Simulation summary

Task: estimate the r²SCAN result for iron on the gallium site neighboring fluorine on the nitrogen site in hexagonal gallium nitride (most stable configuration of each charge state) (remark: not checked against measurements).
Answer: transition level above valence band (+2/+1) 0.72 eV, pressure coefficient of the transition level's height above the valence band (+2/+1) 1 meV/GPa and pressure coefficient of the transition level's depth below the conduction band (+2/+1) 34 meV/GPa

Q: What does r2SCAN on r2SCAN+rVV10 geometries give for a slab model of the tetragonal Hf0.5Zr0.5O2 (101) surface (P42/nmc, free-standing, 6 cation layers) (indexed on a 3.6 × 3.6 × 5.2 Å cell, Hf and Zr in alternate planes, bare, doped with 1 Y for Hf and 1 interstitial H per 45 Å² cell, dopants in the second cation layer) (remark: the same calculation in r2SCAN+rVV10 missed its lab check; the doped film is only metastable; the doped film is only metastable with the dopants in the middle)?
A: The segregation energy from the film's middle (negative if favorable) is -0.542 eV per Y.

Task: estimate the r2SCAN on r2SCAN+rVV10 geometries result for a Si atom (in C3H9O4Si; bonded to 2 O and C, and to O of the surface) of the adsorbed product of the step O-SiHMe(OEt)* + O3 → O-SiMe(OEt)(OOOH)* (earlier: SiHMe(OEt)2 binds at O-H and loses OEt as EtOH) on α-cristobalite SiO2(101) with 4.9 single silanols per nm² (coverage 0.61 per nm²) (remark: the product may have lower forms).
Answer: Bader charge of Si (ground state) 3.09 e, Bader charge of Si (with the core hole, counting its charge) 2.96 e and adsorbate's gain of Bader electrons with the core hole (which overstates the charge transfer) 0.22

Task: estimate the r²SCAN result for Cl on O's site in amorphous In-Ga-Zn oxide (In:Ga:Zn = 1:1:2) (at an O site originally bonded to Zn at 1.94 Å, Zn at 2.00 Å, In at 2.12 Å, Ga at 2.14 Å) (remark: a learned potential made the glass; not checked against measurements; one site in one model; one of its charges may have a lower form; includes a lasting rearrangement of the glass).
Answer: transition level below conduction band (+1/-1) -1.10 eV

Task: estimate the r2SCAN ΔSCF on r2SCAN+rVV10 geometries result for a C atom (bonded to H, C and 2 Co, and to Al of the surface) of intact adsorbed dicobalt hexacarbonyl tert-butylacetylene on clean (110) surface of RuAl (at a coverage of 1.00/nm²) (remark: its lab check passed, but had no case like this; partly dissociated, with a bond stretched by over 18%; at best metastable, as a reacted form is lower).
Answer: core-level C 1s binding energy (from the Fermi level, calibrated to one measured line) 283.90 eV

Task: estimate the PBEsol on HSE06 geometries result for lanthanum on the hafnium site neighboring carbon on the oxygen site in monoclinic hafnium oxide (charge 0, spin 1/2, on the O site with 4 Hf at a mean 2.20 Å, about C1 symmetry, nucleus: Hf with 6 O at 2.02 to 2.21 Å and 1 C at 2.49 Å, 2.49 Å from the atom with the most spin) (remark: the isotropic part lacks core polarization).
Answer: isotropic ¹⁷⁷Hf hyperfine coupling a 72.6 MHz and axial ¹⁷⁷Hf hyperfine coupling b (A∥ = a + 2b) 11.4 MHz

Q: What does r2SCAN+rVV10 give for one Ne atom on free-standing monolayer 1H-MoS2 with a vacancy of one Mo and all its six S neighbours (translocation transition state)?
A: The distance from the sheet's mid-plane is 0.00 Å, the lateral distance from the defect's centre is 0.05 Å, the Bader charge of Ne is -0.11 e, the shortest distance from the guest Ne to the sheet's Mo is 3.11 Å, the widening of the opening (mean in-plane move of the nearest atoms away from the guest) is 0.04 Å and the largest displacement of an atom of the sheet is 0.04 Å.

Task: estimate the HSE06 ΔSCF on r2SCAN geometries result for a random atom in amorphous gallium zinc oxide with an atomic Ga:Zn ratio of 1:2 (no defects introduced) (remark: not checked against measurements; a learned potential made the glass).
Answer: core-level O 1s binding-energy shift (relative to its element's mean in the defect-free film, highest of 56 sites) 1.09 eV, scatter (1σ) of the core-level O 1s binding-energy shift (over 56 sites) 0.44 eV, core-level O 1s binding-energy shift (relative to its element's mean in the defect-free film, mean over the 12 sites where it's bonded to 2 Ga and 1 Zn) 0.10 eV, core-level O 1s binding-energy shift (relative to its element's mean in the defect-free film, mean over the 5 sites where it's bonded to 2 Ga and 2 Zn) 0.29 eV, core-level O 1s binding-energy shift (relative to its element's mean in the defect-free film, mean over the 11 sites where it's bonded to 1 Ga and 2 Zn) -0.35 eV and core-level O 1s binding-energy shift (relative to its element's mean in the defect-free film, mean over the 18 sites where it's bonded to 1 Ga and 3 Zn) 0.15 eV